First-principles data

Task: estimate the PBEsol result for the (100) surface of RhNiP [P4/nmm] (8.7 Å film).
Answer: work function 5.08 eV

Q: What does r2SCAN+rVV10 give for the B_i (q = 0) defect in Mg3BN3 [#123] (56 atoms per supercell, pure elements as reference)?
A: The defect formation energy is 2.00 eV.

Q: What does SevenNet-0+D3(BJ) (machine-learned potential) give for MgHgS2 [#26]?
A: The volume is 24.2 Å³ per atom.

Q: What does HLE16 give for the Cd_Ga defect in GaBAs2 [#156] (substitution level 1/9)?
A: The calculated gap between filled and empty levels is 0.000 eV.

Q: What does r2SCAN give for the (11-20) facet of Zr3N4 [#166] (3.4 Å slab)?
A: The surface energy is 1.86 J/m².

Q: What does HSE06 give for a (010) thin film of Mg3In2Ga (approximately 14 Å in thickness, {110}-oriented in the parent tetragonal frame, aluminum in place of the outermost gallium) (remark: doubtful)?
A: The density of states within about 0.2 eV of the Fermi level is 0.355 states/eV per atom.

Q: What does r2SCAN give for the Sc_Cu defect in Cu3AsS4 [#215] (substitution level 1/12)?
A: The density of states within about 0.4 eV of the Fermi level is 0.332 states/eV per atom.

Q: What does r2SCAN give for the V_Ti (q = 0) defect in TiAl6 [#12] (supercell of 56 atoms)?
A: The density of states within about 0.4 eV of the Fermi level is 0.560 states/eV per atom.

Task: estimate the LDA result for the (100) facet of La8Al2Ge [#12] (8.8 Å slab) (remark: doubtful: it includes the strain energy of another functional's geometry).
Answer: surface energy 1.06 J/m²

Task: estimate the PBEsol result for the (101) facet of ZrV2Ga4 [#139] (4.0 Å slab).
Answer: surface energy 1.65 J/m²

Task: estimate the PBEsol result for the (100) surface of In3GaAl2N6 [C2] (9.9 Å film).
Answer: surface energy 1.83 J/m²

Q: What does PBEsol give for the N_i (q = 0) defect in Y6Sb5Se [#12] (supercell of 36 atoms)?
A: The density of states within about 0.4 eV of the Fermi level is 0.208 states/eV per atom.

Task: estimate the HSE06 result for V substituting for Nb in TiNbRu2 [P4/mmm] (1 in 8) (remark: doubtful: it includes the strain energy of another functional's geometry).
Answer: substitution energy -0.01 eV

Q: What does r2SCAN give for the (11-20) facet of Sc2SiSe [#166] (3.8 Å slab)?
A: The surface energy is 1.15 J/m².

Task: estimate the HSE06 result for the (11-20) surface of YScCSe [R3m] (5.4 Å film).
Answer: calculated smallest direct gap 1.249 eV

Task: estimate the HISS result for the (11-20) facet of HgZn3Se4 [#156] (4.1 Å slab).
Answer: calculated band gap 3.52 eV

Task: estimate the HSE06 result for the (100) facet of MgZn2WN4 [#121] (4.7 Å slab).
Answer: calculated smallest direct gap 1.099 eV

Q: What does r2SCAN give for a neutral H interstitial in Y2CrPt3Si4 [P-4m2] (30-atom cell, from the pure elements)?
A: The defect formation energy is 0.07 eV.

Task: estimate the r2SCAN+SOC result for the Ag_Se (q = 0) defect in Y4AgSeS2 [#10] (32 atoms per supercell, pure elements as reference) (remark: doubtful: it includes the strain energy of another functional's geometry).
Answer: defect formation energy 3.76 eV

Q: What does optB88-vdW give for the (110) facet of Ta3WMo2 [#123] (9.0 Å slab)?
A: The density of states within about 0.2 eV of the Fermi level is 0.859 states/eV per atom.

Q: What does SevenNet-l3i5 (machine-learned potential) give for the (11-20) facet of MgLa2HfO6 [#148] (11.4 Å slab) (remark: doubtful: the cells may differ in a second way, such as a distortion that only some of them made, so their differences needn't come from the stated change)?
A: The surface energy is 0.96 J/m².

Q: What does r2SCAN give for the V_Ga (q = 0) defect (site 2 of 5) in InGa5P6 [#6] (24 atoms per supercell, pure elements as reference)?
A: The defect formation energy is 4.65 eV.

Q: What does HSE06 give for MgCd3Cu6Si2 [#156] (remark: doubtful: it includes the strain energy of another functional's geometry)?
A: The energy of formation is -0.09 eV per atom.

Q: What does TASK give for the Te_P defect (site 2 of 5) in a sheet of AsP5 (substitution level 1/25) (remark: doubtful)?
A: The work function is 3.86 eV.